ZnSe(110) [F-43m]/InGaN2(100) [Pmc21] [wurtzite (11-20)], lattice match 2; r2SCAN+rVV10; W_sep 0.801 J/m²; shortest nearest-neighbour distance across the interface 1.91 Å; interface dipole Δ 0.945 eV
Cmcm ZrSi2(001) on P63/mmc BaAgP(11-20), fit 4; r2SCAN+rVV10 (remark: this method failed a lab check: work of separation); W_sep 1.78 J/m²
F-43m AlAs(110) on R-3m RbHoSe2(11-20), fit 3; r2SCAN+rVV10; W_sep 0.664 J/m²; shortest nearest-neighbour distance across the interface 2.47 Å; interface dipole Δ 1.51 eV
BaS3(100) [P-421m]/PtS(100) [P42/mmc], lattice match 3; r2SCAN+rVV10; W_sep 1.26 J/m²; shortest nearest-neighbour distance across the interface 2.32 Å; interface dipole Δ -0.569 eV